Computed values

When CsAsO3 [#57] is calculated with HSE06 hybrid DFT, the formation energy is -1.56 eV/atom.

When NiGeO3 [#148] is calculated with r2SCAN+U, the net magnetic moment is 0.00 μB/atom.

We ran r2SCAN meta-GGA on the (101) surface of Ba-Au compound BaAu [#62] and found that its work function is 2.21 eV.

We ran DFT (PBEsol) on the (001) surface of Zr-Re-In compound Zr2ReIn [#123] and found that its surface energy is 1.38 J/m2.

We ran r2SCAN meta-GGA on Er3Ag2Ga9 [Immm] and found that its bulk modulus is 86 GPa.

When the Tc-Co compound Tc3Co [#194] is calculated with r2SCAN with spin-orbit coupling, self-consistent, the self-consistent anisotropy constant K in r2SCAN is -1.01 MJ/m³ and the self-consistent anisotropy energy per magnetic atom in r2SCAN is -0.333 meV.

We ran diffusion Monte Carlo on cohesion (with LDA's fixed nodes) on calcium yttrium beryllium oxide (CaY2BeO5) [#62] and found that its cohesive energy by diffusion Monte Carlo is 6.54 eV per atom.

When stannite Cu2CdSiTe4 [I-42m] is calculated with HSE06+D3, the formation energy is -0.22 eV/atom.

We ran DFT (PBEsol) on lanthanum silicide (La3Si2) [#127] (along: 0 0 1) and found that its ideal tensile strength is 12.5 GPa and its tensile strain at the peak stress is 28 %.

When potassium calcium bromide (K2Ca3Br8) [#12] is calculated with derived from DFT (r2SCAN), the band gap of the r2SCAN run from which G0W0 starts is 5.33 eV.

We ran r2SCAN meta-GGA on the (001) surface of bismuth scandium telluride (BiSc6Te4) [#63] and found that its surface energy is 0.58 J/m2.

We ran r2SCAN meta-GGA on thorium nickel carbide (Th2NiC2) [#139] and found that its bulk modulus is 138 GPa.

We ran the RPA on the bulk modulus (on r2SCAN's orbitals) on niobium nitride (Nb4N5) [#87] and found that its bulk modulus by the RPA is 288 GPa.

When the (11-1) surface of monoclinic Cr5Te8 [#12] is calculated with r2SCAN meta-GGA, the surface energy is 0.38 J/m2.

We ran r2SCAN meta-GGA on potassium lead indium oxide (K2PbIn2O6) [#12] and found that its density is 5.74 g/cm³, its energy above competing phases is -11 meV/atom and its cohesive energy is 4.02 eV/atom.

When yttrium telluride (YTe2) [#71] is calculated with r2SCAN+rVV10, the bulk modulus is 52 GPa.